Computed values

wurtzite zinc monoselenide in P63mc / mBJ / calculated smallest valence-to-conduction band gap at the same k-point 2.937 eV; vs measured: band gap = 2.8 eV (wurtzite, 0 K, direct)